formula; space group; case; method; substitution energy [eV]
Hg2Zn3S5; Cm, monoclinic; substitutional As on the S site (site 2 of 5), 1 out of 15; r2SCAN; 2.52